First-principles data

r²SCAN run on rubidium magnesium hydride (RbMgH3) (Pm-3m, #221), temperature: 300, carriers: holes, doping: 19 finished: AMSET hole mobility along the second-best axis at 300 K = 368 cm² V⁻¹ s⁻¹, relative contribution of polar optical phonons to hole scattering in the pure crystal at 300 K = 95 %, polar optical phonon scattering rate of holes in the pure crystal at 300 K = 6.1 per ps, AMSET-calculated mobility at 300 K for a hole concentration of 10¹⁹ cm⁻³ = 77 cm² V⁻¹ s⁻¹, AMSET-predicted p-type electrical conductivity at a carrier density of 10¹⁹ cm⁻³ and T = 300 K = 124 S/cm, maximum p-type thermoelectric figure of merit at 300 K (assumed κ_L) = 0.62
r²SCAN run on SiHI (P21/m, #11), temperature: 300, carriers: holes, doping: 19 finished: AMSET hole mobility along the second-best axis at 300 K = 8 cm² V⁻¹ s⁻¹, relative contribution of polar optical phonons to hole scattering in the pure crystal at 300 K = 93 %, AMSET-calculated mobility at 300 K for a hole concentration of 10¹⁹ cm⁻³ = 24 cm² V⁻¹ s⁻¹, AMSET-predicted p-type electrical conductivity at a carrier density of 10¹⁹ cm⁻³ and T = 300 K = 38 S/cm, hole deformation potential = 2.2 eV, ε_∞ (AMSET input) = 4.1
r²SCAN run on tetragonal lead titanate (P4mm, #99), temperature: 300, carriers: holes, doping: 19 finished: AMSET hole mobility along the second-best axis at 300 K = 54 cm² V⁻¹ s⁻¹, relative contribution of polar optical phonons to hole scattering in the pure crystal at 300 K = 71 %, polar optical phonon scattering rate of holes in the pure crystal at 300 K = 43.4 per ps, AMSET-calculated mobility at 300 K for a hole concentration of 10¹⁹ cm⁻³ = 74 cm² V⁻¹ s⁻¹, AMSET-predicted p-type electrical conductivity at a carrier density of 10¹⁹ cm⁻³ and T = 300 K = 119 S/cm, maximum p-type thermoelectric figure of merit at 300 K (assumed κ_L) = 0.28
r²SCAN run on strontium hydride (SrH2) (Fm-3m, #225), temperature: 300, carriers: holes, doping: 19 finished: AMSET hole mobility along the second-best axis at 300 K = 1257 cm² V⁻¹ s⁻¹, relative contribution of polar optical phonons to hole scattering in the pure crystal at 300 K = 99 %, AMSET-calculated mobility at 300 K for a hole concentration of 10¹⁹ cm⁻³ = 169 cm² V⁻¹ s⁻¹, AMSET-predicted p-type electrical conductivity at a carrier density of 10¹⁹ cm⁻³ and T = 300 K = 271 S/cm, maximum p-type thermoelectric figure of merit at 300 K (assumed κ_L) = 0.28, hole deformation potential = 0.1 eV